{"compound": "Nb2 Se1", "system": "(100)-oriented film, thickness of about 14 Å, with substitution of the outermost Nb by Sb", "method": "HSE06 hybrid DFT", "computed energy band gap [eV]": 0.00}
{"compound": "Mg4Zn2S4TeSe", "space_group": "Cm", "method": "GGA-PBEsol", "electron band mass [mₑ]": 0.20}